DFT results

formula, case, functional, remark, "energy of adsorption, negative when adsorption is favorable [eV]"
"Hf(OiPr)4 adsorbed on Si(100)-(2×1), with one Cl on each dimer atom", "coverage 0.42 per nm², intact", ωB97M-V//r2SCAN+rVV10, "not checked against measurements; counts from the monomer, though the vapour can be largely dimers", -0.91
hydroxylated α-Al2O3(0001) (15.3 bridging OH per nm²) with adsorbed SiF2, "undissociated, 0.73 molecules/nm²", r2SCAN+rVV10, not checked against measurements, -1.52